DFT results

r2SCAN+rVV10 run on otherwise H-covered diamond(110), reaction B(CH3)3(g) → B(CH3)2* + CH3* (dissociative adsorption) at two bonded surface atoms (bare C and bare C), 1.07 nm² cell finished: R(B-C) in the transition-state geometry, new bond = 1.71 Å, transition-state interatomic distance of the C–C bond made in the reaction = 2.23 Å, R(B-C) in the transition-state geometry, bond broken = 1.97 Å, ν_i(TS), lower bound = 539 cm⁻¹